Sr2Pd3PtAl4 in P-4m2 was studied in r2SCAN meta-GGA, where its bulk modulus B0 equals 89 GPa.
MgIn5Ga in P4/mmm was studied in r2SCAN meta-GGA, where its bulk modulus B0 equals 43 GPa.
Hf3MnFe2 in P4/mmm was studied in r2SCAN meta-GGA, where its bulk modulus B0 equals 119 GPa.
Na2PtO3 in Fddd was studied in r2SCAN meta-GGA, where its bulk modulus B0 equals 115 GPa.
RuGe in Pm-3m was studied in r2SCAN meta-GGA, where its bulk modulus B0 equals 234 GPa.
Ir2CuGe in Fm-3m was studied in r2SCAN meta-GGA, where its bulk modulus B0 equals 263 GPa.
Within r2SCAN+rVV10, Ba7Sb3O2 in I4/mmm is found to have a bulk modulus B0 of 40 GPa.
C12H8O2S in P21 was studied in r2SCAN+rVV10, where its bulk modulus B0 equals 11 GPa.
MgAl5 in P1 was studied in r2SCAN meta-GGA, where its bulk modulus B0 equals 75 GPa.
Within r2SCAN meta-GGA, Cu3CrTe2S2 in Cmm2 is found to have a bulk modulus B0 of 38 GPa.
Within r2SCAN meta-GGA, Ti4N3S in P63/mmc is found to have a bulk modulus B0 of 241 GPa.
Ba6Te5Se in C2/m was studied in r2SCAN+rVV10, where its bulk modulus B0 equals 34 GPa.